Simulation summary

When CuRu₂Nb in P4/mmm, no. 123 is calculated with r²SCAN+SOC, the density of states within about 0.4 eV of the Fermi energy is 0.862 states/eV per atom.